Q: What does AMSET without the carriers' screening of phonons (r2SCAN's bands fitted to HSE06's, with spin-orbit coupling) give for ordered AlSb₀.₅As₀.₅ (I4̄2d)?
A: The AMSET-calculated hole mobility μh at 600 K is 76 cm2/V·s, the AMSET power factor S²σ at optimal hole doping at 600 K is 29.4 μW/(cm K²), the AMSET thermopower at 600 K for 10¹⁹ cm⁻³ hole doping is 384 uV/K, the dimensionless figure of merit at 600 K, optimized over hole concentration, for an assumed phonon thermal conductivity is 0.90, the second-best-axis μp at 600 K computed with AMSET is 72 cm2/V·s and the 1/τ_POP (holes, pure crystal, 600 K) is 35.6 per ps.

Task: estimate the r2SCAN, for the best-conducting or the mean polarisation result for hexagonal TiB₂ (remark: above a zero of ε1 at 0.56 eV that is too damped to count).
Answer: energy of the first plasmon for the polarisation of highest conductivity or averaged over polarisations 23.12 eV

Task: estimate the r²SCAN result for the (001) surface of NdTiGe (P4/nmm).
Answer: surface energy γ 0.6 J m⁻²

Task: estimate the r²SCAN result for the (001) facet of NiHf₂N₂ (I4/mmm) (without spin polarization).
Answer: surface energy γ 1.5 J m⁻²

Q: What does r2SCAN's bands fitted to HSE06's (with spin-orbit coupling) give for Tl₂Cu₂SnS₄ (Ibam)?
A: The bandgap of the input band structure (HSE06 with SOC) is 0.92 eV.

Q: What does r²SCAN give for Ba₃RuO₇ (P4/mbm)?
A: The B0 is 84 GPa.

Task: estimate the r²SCAN result for the (101) surface of Sc2GaAs (Cmcm).
Answer: vacuum work function 4.0 eV

Task: estimate the Ziman's formula (on r2SCAN's electron-phonon coupling, with PBEsol's spin-orbit correction) result for Hf₄Al₃ (P6/mmm).
Answer: relative increase in electron-phonon resistivity with temperature at 300 K in r²SCAN (spin-orbit correction included, if any) 0.363 % per K

Q: What does r2SCAN+U+rVV10 give for MoBr₂Cl₃ (P1̄)?
A: The E_form is -0.7 eV per atom.

Q: What does r²SCAN give for Zr₄AlSnC₂ (P6̄m2)?
A: The volume per atom is 18 Å³/atom.

Task: estimate the Boltzmann equation in the hybrid HSE06, with Ba's mass set to 87.6 result for BaSr₂Y₂Cu₂PtO₁₀ (Cm) (temperature: 300, mass of: Ba, mass: 87.6) (remark: without scattering by spins).
Answer: average lattice thermal conductivity at 300 K from the Boltzmann transport equation (HSE06, mass of one element changed) 2.07 W/(m K), phonon thermal conductivity κph in the best heat-conducting direction at 300 K from HSE06 Boltzmann transport, with the mass of one atomic species altered 2.44 W/(m K), phonon thermal conductivity κph in the lowest-κ direction at 300 K, from the Boltzmann equation with the HSE06 hybrid functional and a modified mass for one element 1.50 W/(m K), ratio of maximum to minimum directional lattice thermal conductivity at 300 K from the Boltzmann transport equation with HSE06 and a modified atomic mass for one element 1.62, mean lattice thermal conductivity κl at 300 K from HSE06 Boltzmann transport, with all elements monoisotopic and one assigned a different mass 2.08 W/(m K) and a-axis lattice thermal conductivity at 300 K (BTE, HSE06, atomic mass of one element modified) 1.70 W/(m K)

Q: What does r²SCAN give for La₂PdCu₃ (Imm2)?
A: The magnetization M is 0.0 μB/atom.

Task: estimate the HSE result for Hf2AgN (P63/mmc).
Answer: magnetization M 0.0 μB/atom

Q: What does r²SCAN give for the (112) facet of Pr₂Rh₂Cu (C2/c)?
A: The vacuum work function is 3.1 eV.

Q: What does r2SCAN+rVV10 give for Y₆TeO₁₂ (R3̄)?
A: The calculated Eg (direct) is 3.86 eV.

Task: estimate the r2SCAN+rVV10 result for the (0001) facet of Ta₄Nb₄Ru (R3).
Answer: surface energy γ 3.0 J m⁻²

Q: What does r²SCAN give for Sr₃Ac₂Ge₄ (P2₁/c)?
A: The elastic shear modulus is 32 GPa and the E-modulus is 77 GPa.

Q: What does r2SCAN, from the optical spectrum give for ScHf₂N₃ (P3̄m1)?
A: The free-carrier plasma frequency ωp is 7.09 eV.

Task: estimate the r2SCAN, static, by perturbation theory result for AsI7 (P-421m).
Answer: maximum co-polarised NLO coefficient d in the static limit 143.36 pm/V and static powder d_eff 104.93 pm/V

Task: estimate the r²SCAN result for CoAl₄ (Cmmm).
Answer: calculated energy band gap 0.0 eV

As measured, PdSi (Pnma) has a linear thermal expansion coefficient of 16 10⁻⁶/K.
Task: estimate the r2SCAN, quasi-harmonic to first order result for MnP-type PdSi (Pnma).
Answer: direction-averaged linear expansion coefficient αL(300 K) computed with the r2SCAN functional 10.2 ppm/K, r2SCAN average linear TEC in the range 300–1000 K 10.9 ppm/K, mode-averaged Grüneisen parameter at 300 K calculated with the r²SCAN functional 1.89 and (∂P/∂T)_V at 300 K (r2SCAN) 4.83 MPa/K

Q: What does r2SCAN+U give for Mn₂V₃O₈ (C2/m)?
A: The E_form is -2.3 eV per atom.

Task: estimate the r²SCAN result for ScIn₂S₄ (Imma).
Answer: elastic shear modulus 17 GPa and E-modulus 47 GPa

Task: estimate the r2SCAN+rVV10 with independent particles and HSE06's gap result for SrSn₃Te₄ (R3̄m).
Answer: polarization-dependent absorption edge shift 0.19 eV, IPA optical dielectric constant 19.88, maximum theoretical power conversion efficiency (PCE) of a solar absorber layer 500 nm thick 21.4 % and α at λ = 589 nm 62.57 per μm